Computed values

## a-Al2O3 with a surface OH coverage of 7.2 per nm², tricarbonyl(cycloheptatriene)molybdenum adsorbed on a full inhibitor layer of acetylacetone (enol) (bound by Hacac + OH* → C5H7O2* + H2O; 3.6 per nm²), lateral cell area: 1.11 nm²
r2SCAN+rVV10 results
remark: not checked against measurements; one patch of a glass that a learned potential made; the slab has a lower form
adsorption energy for molecular (undissociated) adsorption, negative if favorable: -0.69 eV

## vacancy-compensated Al-doped Hf0.5Zr0.5O2 (monoclinic, P21/c) with 12.5% Al on cation sites and 3.12% vacancies on O sites, no applied stress, one SQS realization with cell contents Hf14Zr14Al4O62
r2SCAN+rVV10 results
remark: not checked against measurements
minimum pseudocubic lattice parameter: 5.049 angstrom
middle pseudocubic lattice parameter: 5.167 angstrom
length of the longest pseudocubic cell edge: 5.236 angstrom